* SiMe2(NMe2)2 adsorbed on bare Ta(110), coverage 0.81 per nm², reacted: split into SiC4H12N (on Ta), C2H5N (on Ta) and H (on Ta), 1 Si-N and 1 C-H bonds opened: vdW-DF2 (remark: the same calculation in r2SCAN+rVV10 missed its lab check; other products may be lower) reactive chemisorption energy, gas-phase reference (negative = exothermic) -2.42 eV
* SiGe (F-43m) at a substitutional Bi doping level of 7.3×10²⁰ cm⁻³ (Ge-site dopant fraction x = 3.12%), ordered alloy, periodic array of neutral dopants, at the undoped r2SCAN lattice, no spin-orbit coupling: r2SCAN (remark: not checked against measurements) EF − EC (rigid-band approximation, undoped host at the same electron concentration) 0.234 eV, D(EF) for rigid bands of the pure host at matched electron density 4.9e+21 per eV per cm³
* anatase (titania), P interstitial defect (Pᵢ): r2SCAN Bader charge of the P atom in charge state +5 3.86 e
* Hf adatom on free-standing O-doped 1H-WS₂ monolayer (one upper-face S replaced by O), where it lands from below: r2SCAN+rVV10 net Bader charge of Hf 1.44 e, Hf magnetic moment (Hirshfeld) 0.78 μB, spin moment of the whole cell (N↑ − N↓) 2 μB, shortest Hf–S distance d_min 2.28 angstrom, shortest Hf–W distance d_min 2.74 angstrom